Calculated properties

| Crystal | Symmetry | Method | Result |
|---|---|---|---|
| BaSrYNbO₆ | P222, orthorhombic | r²SCAN | per-atom electron population of the occupied Ba(5p) states 5.9; occupied Ba 5p band centre relative to the VBM -10.55 eV; per-atom electron population of the occupied Y(4d) states 1.3; occupied Y 4d band centre relative to the VBM -2.32 eV; per-atom electron population of the occupied Nb(4d) states 2.5; occupied Nb 4d band centre relative to the VBM -3.23 eV |
| LaAuZn | Pnma | r²SCAN | per-atom electron population of the occupied Zn(3d) states 9.9; mean energy of the filled zinc 3d states measured from the Fermi level -7.44 eV |
| C₁₁H₁₇N₅S₂ | P1̄, triclinic | r2SCAN+rVV10 | per-atom electron population of the occupied S(3p) states 3.8; occupied S 3p band centre relative to the VBM -2.83 eV |
| Nb₂VSn | P4₂/mmc, tetragonal | r²SCAN | per-atom electron population of the occupied Nb(4d) states 4.4; mean energy of the filled niobium 4d states measured from the Fermi level -1.95 eV; per-atom electron population of the occupied V(3d) states 3.9; mean energy of the filled vanadium 3d states measured from the Fermi level -1.29 eV; per-atom electron population of the occupied Sn(5s) states 1.2; mean energy of the filled tin 5s states measured from the Fermi level -8.43 eV |
| EuNi9In2 | P4/mbm | r²SCAN | per-atom electron population of the occupied Eu(5d) states 2.3; mean energy of the filled europium 5d states measured from the Fermi level -2.98 eV; per-atom electron population of the occupied Eu(4f) states 6.7; mean energy of the filled europium 4f states measured from the Fermi level -0.33 eV; per-atom electron population of the occupied Ni(3d) states 8.8; mean energy of the filled nickel 3d states measured from the Fermi level -2.03 eV |
| Rb₃CeY₂S₆ | C2/m, monoclinic | r2SCAN+rVV10 | per-atom electron population of the occupied S(3p) states 4.9; occupied S 3p band centre relative to the VBM -3.20 eV |
| Y₂CuGa₃ | Pmm2, orthorhombic | r²SCAN | per-atom electron population of the occupied Y(4d) states 2.1; mean energy of the filled yttrium 4d states measured from the Fermi level -2.27 eV; per-atom electron population of the occupied Cu(3d) states 9.7; mean energy of the filled copper 3d states measured from the Fermi level -3.30 eV; per-atom electron population of the occupied Ga(4s) states 1.1; mean energy of the filled gallium 4s states measured from the Fermi level -6.85 eV |
| Rh₃CuIn₄ | I4/mmm, tetragonal | r²SCAN | per-atom electron population of the occupied Rh(4d) states 8.5; mean energy of the filled rhodium 4d states measured from the Fermi level -2.44 eV; per-atom electron population of the occupied Cu(3d) states 9.8; mean energy of the filled copper 3d states measured from the Fermi level -3.44 eV; per-atom electron population of the occupied In(5s) states 1.0; mean energy of the filled indium 5s states measured from the Fermi level -6.89 eV |
| Na₂LiNp₃Se₆ | C2/m, monoclinic | r2SCAN+rVV10 | per-atom electron population of the occupied Np(6d) states 1.9; per-atom electron population of the occupied Np(5f) states 4.2; occupied Np 5f band centre relative to the VBM -0.68 eV; per-atom electron population of the occupied Se(4p) states 4.7; occupied Se 4p band centre relative to the VBM -2.98 eV |
| La6C2O3N | C2/m | r²SCAN | per-atom electron population of the occupied O(2p) states 4.8; mean energy of the filled oxygen 2p states measured from the Fermi level -4.35 eV; per-atom electron population of the occupied N(2p) states 4.0; mean energy of the filled nitrogen 2p states measured from the Fermi level -2.36 eV |
| ZrCo₄Ge₆ | I4̄2m, tetragonal | r²SCAN | per-atom electron population of the occupied Zr(4d) states 3.0; mean energy of the filled zirconium 4d states measured from the Fermi level -3.14 eV; per-atom electron population of the occupied Co(3d) states 8.0; mean energy of the filled cobalt 3d states measured from the Fermi level -2.38 eV; per-atom electron population of the occupied Ge(4s) states 1.4; mean energy of the filled germanium 4s states measured from the Fermi level -9.38 eV |
| YPtGe₂ | Cmcm, orthorhombic | r²SCAN | per-atom electron population of the occupied Ge(4p) states 2.9; mean energy of the filled germanium 4p states measured from the Fermi level -3.90 eV |
| Y₄Fe₄Al | C2/m, monoclinic | r²SCAN | per-atom electron population of the occupied Y(4d) states 2.2; mean energy of the filled yttrium 4d states measured from the Fermi level -1.76 eV; per-atom electron population of the occupied Fe(3d) states 6.8; mean energy of the filled iron 3d states measured from the Fermi level -2.40 eV; per-atom electron population of the occupied Al(3p) states 2.6; mean energy of the filled aluminum 3p states measured from the Fermi level -2.48 eV |
| Sc4Rh7Ge6 | Im-3m | r²SCAN | per-atom electron population of the occupied Ge(4p) states 2.9; mean energy of the filled germanium 4p states measured from the Fermi level -3.46 eV |
| LaPd₂CuGa₂ | Cmmm, orthorhombic | r²SCAN | per-atom electron population of the occupied Cu(3d) states 9.7; mean energy of the filled copper 3d states measured from the Fermi level -3.35 eV; per-atom electron population of the occupied Ga(4s) states 1.2; mean energy of the filled gallium 4s states measured from the Fermi level -7.06 eV; per-atom electron population of the occupied Ga(4p) states 2.2; mean energy of the filled gallium 4p states measured from the Fermi level -3.29 eV |
| Th3AlC3 | P4/mmm | r²SCAN | per-atom electron population of the occupied Th(6d) states 2.4; per-atom electron population of the occupied Th(5f) states 0.5; mean energy of the filled thorium 5f states measured from the Fermi level -1.78 eV; per-atom electron population of the occupied Al(3p) states 1.8; per-atom electron population of the occupied C(2p) states 3.2; mean energy of the filled carbon 2p states measured from the Fermi level -2.10 eV |